Calculated properties

Crystal & Case & Method & Remark & ²⁷Al Fermi contact coupling A_iso [MHz] & b(²⁷Al) = (A∥ − A_iso)/2 [MHz] \\
\hline
wurtzite AlN & vacancy–Si defect pair (VN–SiAl), charge +1, spin 1/2, about Cs symmetry, nucleus: Al with 3 N at 1.88 to 1.90 Å, 3.19 Å from the atom with the most spin, mean of 2 alike & hybrid DFT (HSE06) & the isotropic part lacks core polarization & 86.5 & 7.92 \\
sapphire (Al2O3) & La–La defect pair (LaAl–LaAl), charge -1, spin 1/2, about C1 symmetry, nucleus: Al with 6 O at 1.81 to 1.99 Å, 3.86 Å from the atom with the most spin & PBEsol on HSE06 geometries & the isotropic part lacks core polarization & 78.3 & 1.10 \\